First-principles data

Q: What does r2SCAN give for Ru₃PdAl₄ (Pmmm, no. 47)?
A: The ⟨V_Bader⟩(Ru) is 22.2 Å^3, the ⟨V_Bader⟩(Pd) is 19.9 Å^3 and the ⟨V_Bader⟩(Al) is 5.2 Å^3.

Task: estimate the r2SCAN result for SrMg₂Ir (Cmcm, no. 63).
Answer: Fermi-level DOS including spin-orbit effects 0.50 per eV per atom